First-principles data

## low-cristobalite SiO₂(101) carrying 4.9 single silanol (≡Si–OH) sites per nm², etch step (*O)2GeF2 + HF(g) + H2O(g) → (*O)GeF3 + *OH + H2O(g) (HF breaking the Ge-O back bond, with H2O as the proton's relay; once the site has reacted with 1 HF; Ge in place of the reacting Si atom), 1.63 nm² cell
transition-state theory on rev-vdW-DF2//r²SCAN+rVV10 results
remark: r2SCAN+rVV10 missed its lab check on barriers; the products lie above the transition state; the saddle may be that of another motion
log₁₀[k(25 °C)/s⁻¹] for reaction from the adsorbed complex: -3.3
log₁₀[k(250 °C)/s⁻¹] for reaction from the adsorbed complex: 3.6
log₁₀[k(600 °C)/s⁻¹] for reaction from the adsorbed complex: 7.4

## Ge(100)-(2×1):Cl with one Cl per dimer atom, etch step (*Ge)2(*GeCl)GeCl + HF(g) → (*Ge)2GeClF + *GeHCl (HF breaking the Ge-Ge dimer bond), 1.28 nm² cell
transition-state theory on r²SCAN+rVV10 results
remark: this method missed its lab check on barriers
log₁₀[k(25 °C)/s⁻¹] for reaction from the adsorbed complex: -12.7
log₁₀[k(250 °C)/s⁻¹] for reaction from the adsorbed complex: -1.9
log₁₀[k(600 °C)/s⁻¹] for reaction from the adsorbed complex: 3.9

## (0001) face of beta-Si₃N₄ carrying 6.0 NH₂ and 6.0 NH groups per square nanometer, etch step (*N)2SnF2 + HF(g) + H2O(g) → (*N)SnF3···*NH + H2O(g) (HF adding across the Sn-N back bond, with H2O as the proton's relay; once the site has reacted with 1 HF; Sn in place of the reacting Si atom; the site also has a dative bond to *NH2), 1.50 nm² cell
transition-state theory on r²SCAN+rVV10 results
remark: this method missed its lab check on barriers; a proton is already shared or passed in the adsorbed state
log₁₀[k(25 °C)/s⁻¹] for reaction from the adsorbed complex: 2.4
log₁₀[k(250 °C)/s⁻¹] for reaction from the adsorbed complex: 6.2
log₁₀[k(600 °C)/s⁻¹] for reaction from the adsorbed complex: 8.2

## Si(111), with one OH on each top Si atom, reaction O-H* + InMe3 → O-InMe2* + CH4 (first ligand exchange), 1.15 nm² cell
transition-state theory on r²SCAN+rVV10 results
remark: this method missed its lab check on barriers
log10(kf/s⁻¹) at 300 °C starting from the adsorbed pre-reaction complex: 7.9
log10(kf/s⁻¹) at 400 °C starting from the adsorbed pre-reaction complex: 8.6

## Ge/Si(001)-2×1 with its top layer made of Ge and nothing else adsorbed, reaction C3H7* → H* + C3H6(g) (β-hydride elimination; the group's β H atom goes to a surface Ge atom that is two bonds from its site) at the two atoms of one dimer (Ge-C3H7 and Ge-H), 2.36 nm² cell
transition-state theory on RPBE//r²SCAN+rVV10 results
remark: not checked against measurements; a spin crossing wasn't calculated; a state with two lone dangling bonds may have a lower, spin-polarized form
log₁₀ k at 400 °C (barrier crossing, k in s⁻¹): 2.2
log₁₀ k at 600 °C (barrier crossing, k in s⁻¹): 4.6
log₁₀ k at 800 °C (barrier crossing, k in s⁻¹): 6.2
log₁₀ k at 1000 °C (barrier crossing, k in s⁻¹): 7.3